* Cl_i point defect near the interface of a-SiO2 on a-InGaZnO4, site in a-InGaZnO4 at 0.1 Å from interface no. 2, bound to 1 O in the +1 state and to 1 In plus 1 Si in the -1 state, Fermi energy at the a-InGaZnO4 valence band edge, vs. Cl2 molecules: r2SCAN meta-GGA (remark: one site in one model; not checked against measurements) formation energy (charge +1) 0.38 eV, formation energy (charge 0) 1.31 eV, formation energy (charge -1) 1.53 eV
* HfCp(NH)Cl adsorbed on Hf/N-terminated HfN(100): RPBE//rev-vdW-DF2 (remark: the same calculation in rev-vdW-DF2 missed its lab check) formation energy (against Hf(s), CH4(g), HCl(g), NH3(g) and H2(g)) 2.47 eV
* interstitial O near the SiO2/Si0.75Ge0.25(001) interface, with Si0.75Ge0.25 strained to match Si, 3.7 Å into the amorphous SiO2 from interface 2, bonded to 1 O + 1 Si at charge 0, bonded to 2 Si at charge -2, Fermi level at the VBM of Si0.75Ge0.25, against O2 molecules: HISS (remark: one site in one model; the defect moves or rebonds away from this site; not checked against measurements) formation energy (charge -2) 2.40 eV
* SiHCl2 adsorbed on Si-terminated NbSi2(10-12) precovered with 7.8 CH3O per nm², 1.53 nm² cell: RPBE//rev-vdW-DF2 (remark: the same calculation in rev-vdW-DF2 missed its lab check on clean surfaces; the surface itself rearranges) formation energy (against HCl(g), SiH4(g) and H2(g)) 0.79 eV, change in adsorption energy from the clean surface (positive if weaker) 2.35 eV
* atomic hydrogen on the Si-terminated (011) surface of IrSi (lattice axes b < a < c), precovered with 2.5 CH2CHCH2 per nm², A = 1.57 nm²: r²SCAN+rVV10//rev-vdW-DF2 (remark: the same calculation in rev-vdW-DF2 missed its lab check on clean surfaces) formation energy (against H2(g)) -0.78 eV, change in adsorption energy from the clean surface (positive if weaker) -0.25 eV
* Al(N(CH3)2)2 adsorbed on Al-terminated θ-CuAl2(001) precovered with 13.7 O per nm², A = 1.46 nm²: optB88-vdW//rev-vdW-DF2 (remark: the same calculation in rev-vdW-DF2 missed its lab check on clean surfaces; the surface itself rearranges; the layer rearranges into a lower form than its reference; may include a further rebuilding of the surface) formation energy (against Al(s), CH4(g), NH3(g) and H2(g)) 0.09 eV, change in adsorption energy from the clean surface (positive if weaker) -1.03 eV
* CH2CH2I adsorbed on Ru(0001) precovered with 4.9 C2H5 per nm², 1.02 nm² cell: r²SCAN+rVV10//rev-vdW-DF2 (remark: the same calculation in rev-vdW-DF2 missed its lab check on clean surfaces; an adsorbed state may be short-lived; the layer has a lower arrangement that the search missed; the search may have missed a lower arrangement of the layer) formation energy (against CH4(g), HI(g) and H2(g)) 1.36 eV
* adsorbed SiH2Cl on tetragonal WSi2(112) (Si termination, 14.5 F/nm² preadsorbed), A = 1.24 nm²: optB88-vdW//rev-vdW-DF2 (remark: the same calculation in rev-vdW-DF2 missed its lab check on clean surfaces; the surface itself rearranges; the layer rearranges into a lower form than its reference; the layer has a lower arrangement that the search missed; may include a further rebuilding of the surface) formation energy (against SiH4(g), HCl(g) and H2(g)) -0.71 eV, change in adsorption energy from the clean surface (positive if weaker) 1.05 eV
* atomic H on mixed-terminated (Al/Ir) IrAl(110) precovered with 7.8 CH3 species per nm², A = 1.02 nm²: optB88-vdW//rev-vdW-DF2 (remark: the same calculation in rev-vdW-DF2 missed its lab check on clean surfaces) formation energy (against H2(g)) -0.30 eV, change in adsorption energy from the clean surface (positive if weaker) 0.27 eV
* Mo-on-Al substitution near the interface between an amorphous Al2O3 overlayer and a MoS2 monolayer, 2.0 Å into the amorphous Al2O3 from interface 1, at a site bonded to 4 O, Fermi level at the VBM of monolayer MoS2, against bcc Mo and fcc Al: r²SCAN+rVV10 (remark: one site in one model; not converged with the cell's size; not checked against measurements) formation energy (charge +1) 2.59 eV
* interstitial O near the interface of monoclinic HfO2(001) on amorphous SiO2, 0.1 Å into the amorphous SiO2 from interface 2, bonded to 2 Si at charge 0, bonded to 2 Si at charge -2, Fermi level at the VBM of monoclinic HfO2, against O2 molecules: r2SCAN meta-GGA (remark: one site in one model; includes a wider rearrangement of the stack; the defect moves or rebonds away from this site; its depth differs with its charge; not checked against measurements) formation energy (charge -2) 2.30 eV
* CHOH at Al-terminated ZrAl3(110) (D0₂₃ phase): rev-vdW-DF2 (remark: this method missed its lab check) formation energy (against CH4(g), H2O(g) and H2(g)) 1.61 eV
* CCNH on Pt(111): r²SCAN+rVV10//rev-vdW-DF2 (remark: the same calculation in rev-vdW-DF2 missed its lab check) formation energy (against CH4(g), NH3(g) and H2(g)) 3.59 eV
* CHC(C)NH2 on Co/Si-terminated CoSi2(110): RPBE//rev-vdW-DF2 (remark: the same calculation in rev-vdW-DF2 missed its lab check) formation energy (against CH4(g), NH3(g) and H2(g)) 5.07 eV
* SiH3SiH2 adsorbed on Ru/Si-terminated CsCl-type RuSi(110) precovered with 3.1 PF3 per nm², 0.97 nm² cell: r²SCAN+rVV10//rev-vdW-DF2 (remark: the same calculation in rev-vdW-DF2 missed its lab check on clean surfaces; an adsorbate has partly split) formation energy (against SiH4(g) and H2(g)) -2.18 eV
* CH3C(CH3)CH3 adsorbed on Al/Ru-terminated RuAl(110): r²SCAN+rVV10//rev-vdW-DF2 (remark: the same calculation in rev-vdW-DF2 missed its lab check; some starts fell apart, so it may be short-lived; the slab's lower magnetic state isn't used) formation energy (against CH4(g) and H2(g)) 2.30 eV
* Ge vacancy near the Al2O3/Ge(001) interface, 0.6 Å into the Ge from interface 1, the upper (001) face of Ge against Al2O3, at a site bonded to 2 Ge + 2 O, Fermi level at the VBM of Ge, against Ge: HISS (remark: one site in one model; includes a wider rearrangement of the stack; its rebonding leaves an atom further out short of a bond; not converged with the cell's size; not checked against measurements) formation energy (charge 0) 2.16 eV
* OH adsorbed on Mo(110) precovered with 1.1 PhMe per nm², A = 1.75 nm²: r²SCAN+rVV10//rev-vdW-DF2 (remark: the same calculation in rev-vdW-DF2 missed its lab check on clean surfaces) formation energy (against H2O(g) and H2(g)) -1.50 eV
* H interstitial near the interface between Al2O3 and As-terminated GaAs(001), 3.5 Å into the amorphous Al2O3 from interface 2, the lower As-terminated (001) face of GaAs against Al2O3, bonded to 1 O at charge +1, bonded to 1 Al at charge -1, Fermi level at the VBM of GaAs, against H2 molecules: r2SCAN meta-GGA (remark: one site in one model; not checked against measurements) formation energy (charge +1) 1.05 eV, formation energy (charge -1) -0.05 eV
* atomic N adsorbed on Ir(111) precovered with 5.8 N per nm², 1.03 nm² cell: r²SCAN+rVV10//rev-vdW-DF2 (remark: the same calculation in rev-vdW-DF2 missed its lab check on clean surfaces) formation energy (against NH3(g) and H2(g)) 1.50 eV, change in adsorption energy from the clean surface (positive if weaker) 0.98 eV
* H_i point defect near the interface of a-ZrO2 on a-Al2O3, on the a-ZrO2 side, 5.8 Å from interface 2, bonds: 1 O at charge +1, 2 Zr at charge -1, Fermi level at the valence band maximum of a-ZrO2, chemical potential from H2 molecules: r2SCAN meta-GGA (remark: one site in one model; its depth differs with its charge; not checked against measurements) formation energy (charge +1) -2.77 eV
* F on O's site in amorphous In-Zn oxide (In:Zn = 1:2), at an O site originally bonded to Zn at 1.92 Å, Zn at 1.99 Å, Zn at 2.08 Å, In at 2.10 Å, Fermi level at the conduction band minimum, against ½F2 and ½O2: r2SCAN meta-GGA (remark: a learned potential made the glass; not checked against measurements; one site in one model) formation energy (charge +1) -1.48 eV
* V_N near the h-BN/1L-WSe2 interface, 5.1 Å into the h-BN from interface 1, at a site bonded to 3 B, Fermi level at the VBM of monolayer WSe2, against N2 molecules: HISS (remark: one site in one model; not checked against measurements) formation energy (charge 0) 8.65 eV
* adsorbed SiH2I on CoSi(100) (mixed Co/Si termination, I precoverage 5.1 nm⁻²), A = 1.17 nm²: r²SCAN+rVV10//rev-vdW-DF2 (remark: the same calculation in rev-vdW-DF2 missed its lab check on clean surfaces; the search may have missed a lower arrangement of the layer; the slab's lower magnetic state isn't used) formation energy (against SiH4(g), HI(g) and H2(g)) -0.79 eV, change in adsorption energy from the clean surface (positive if weaker) 2.23 eV
* Ni(CO)2 adsorbed on Al-terminated Ni2Al3(10-11): r²SCAN+rVV10//rev-vdW-DF2 (remark: the same calculation in rev-vdW-DF2 missed its lab check) formation energy (against Ni(s), CH4(g), H2O(g) and H2(g)) 2.24 eV
* Si-on-Al substitutional defect near the amorphous Al2O3/amorphous InGaZnO4 heterointerface, 0.9 Å into the amorphous Al2O3 from interface 1, at a site bonded to 4 O, Fermi level at the VBM of amorphous InGaZnO4, against Si and fcc Al: HISS (remark: one site in one model; a hybrid's energy for a metal is a doubtful reference; not checked against measurements) formation energy (charge +1) -1.96 eV
* C interstitial near the SiO2/4H-SiC(1-100) interface, 1.2 Å into the amorphous SiO2 from interface 2, bonded to 1 C + 3 Si at charge +2, bonded to 4 Si at charge -2, Fermi level at the VBM of 4H-SiC, against graphite: HISS (remark: one site in one model; includes a wider rearrangement of the stack; the defect moves or rebonds away from this site; not checked against measurements) formation energy (charge +1) 0.98 eV, formation energy (charge -1) 4.69 eV, formation energy (charge -2) 8.43 eV
* As vacancy in the interfacial region of pseudomorphic Al0.25Ga0.75As on GaAs(001), 5.0 Å into the Al0.25Ga0.75As from interface 1, at a site bonded to 1 Al + 3 Ga, Fermi level at the VBM of GaAs, against grey As: HSE06 hybrid DFT (remark: one site in one model; includes a wider rearrangement of the stack; not checked against measurements) formation energy (charge 0) 3.83 eV, formation energy (charge -1) 4.44 eV
* atomic Al adsorbed on Rh(111) precovered with 11.4 Al per nm², 1.57 nm² cell: rev-vdW-DF2 (remark: this method missed its lab check on clean surfaces; the surface itself rearranges; the layer has a lower arrangement that the search missed; the search may have missed a lower arrangement of the layer) formation energy (against Al(s)) -0.88 eV
* interstitial O in amorphous In-Ga-Zn oxide (In:Ga:Zn = 1:3:6), at a site where it rests at charge 0 as a peroxide ion, with O bonded to Zn at 1.92 Å, Zn at 1.95 Å, Zn at 2.24 Å, and O bonded to Zn at 1.98 Å, Zn at 2.10 Å, Fermi level at the conduction band minimum, against ½O2: HISS (remark: a learned potential made the glass; not checked against measurements, and a related check on crystals missed; one site in one model; includes a lasting rearrangement of the glass) formation energy (charge -2) -2.54 eV
* O interstitial defect in amorphous In2O3, at a site where it rests at charge 0 as a peroxide ion, with O bonded to In at 2.20 Å, In at 2.49 Å, In at 2.58 Å, In at 2.65 Å, and O bonded to In at 2.21 Å, In at 2.27 Å, In at 2.31 Å, Fermi level at the conduction band minimum, against ½O2: HSE06 hybrid DFT (remark: a learned potential made the glass; not checked against measurements, and a related check on crystals missed; one site in one model) formation energy (charge -2) -0.16 eV
* In_i point defect near the interface of a-HfO2 on a-InGaZn4O7, 1.6 Å into the amorphous InGaZn4O7 from interface 1, bonded to 5 O at charge +3, Fermi level at the VBM of amorphous InGaZn4O7, against tetragonal In: HISS (remark: one site in one model; includes a wider rearrangement of the stack; not converged with the cell's size; a hybrid's energy for a metal is a doubtful reference; not checked against measurements) formation energy (charge +3) -9.02 eV